{"formula": "colquiriite lithium calcium aluminium fluoride", "xc": "PBE0", "computed Eg^dir [eV]": 10.94, "calculated density [g cm⁻³]": 2.96, "observed": "optical gap 10.7 eV (optical absorption edge), density 2.99 g/cm³ (trigonal, 300 K)"}
{"formula": "Pb2Fe3O6Br", "sg": "P-1", "xc": "r2SCAN+U", "calculated density [g cm⁻³]": 6.02, "signed distance to the hull of all other phases (positive above) [meV per atom]": 91}
{"formula": "Ni2O3 (nickelic oxide)", "sg": "R-3c", "xc": "r²SCAN", "net magnetic moment μ [μB/atom]": 0.80}
{"formula": "CsTi2O3F3", "sg": "I41", "xc": "r²SCAN", "atomic volume [Å³/atom]": 15.1}
{"formula": "BaLu2HfO6", "sg": "R3", "xc": "r²SCAN", "atomic volume [Å³/atom]": 14.3}
{"formula": "Ba4CdS5", "sg": "R-3m", "xc": "HSE", "computed Eg^dir [eV]": 3.04}
{"formula": "infinite-layer CuO2Sr", "sg": "P4/mmm", "xc": "r²SCAN", "calculated density [g cm⁻³]": 5.78, "E_coh [eV per atom]": 4.77, "observed": "CuO2Sr (Cmcm): density 5.32 g/cm³ (single crystal, X-ray density)"}
{"formula": "Ca2Mn3O8", "sg": "R-3m", "xc": "r²SCAN", "computed Eg^dir [eV]": 2.10}